1. Sn2WO5 (space group #14), gap: HSE06: the Bethe-Salpeter equation (on r²SCAN's bands, from HSE06's gap) energy of the lowest optically active exciton (with Eg from HSE06) 2.63 eV